First-principles data

## tetragonal O6Sr3Ti2 (I4/mmm)
r2SCAN results
net magnetic moment μ: 0.00 μ_B/atom

## triclinic KBaP3O9·3H2O (P-1)
r2SCAN0 results
net magnetic moment μ: 0.00 μ_B/atom

## cubic Cu3Mn4O12Th (Im-3)
r2SCAN results
net magnetic moment μ: 0.55 μ_B/atom
experiment: saturation moment per atom 0.47 μB (perovskite-like, powder, neutron diffraction)

## trigonal Cl6Mg2Pb (P-31m)
r2SCAN results
net magnetic moment μ: 0.00 μ_B/atom

## orthorhombic Nd3Ni2Sn7 (Cmmm)
r2SCAN results
remark: 4f moments left out
net magnetic moment μ: 0.00 μ_B/atom

## MgHgCd2S4 (I-42m)
r2SCAN results
net magnetic moment μ: 0.00 μ_B/atom

## monoclinic AlLaZn (C2/m)
r2SCAN results
net magnetic moment μ: 0.00 μ_B/atom

## orthorhombic Ca2P6Rh6Sr (Immm)
r2SCAN results
net magnetic moment μ: 0.00 μ_B/atom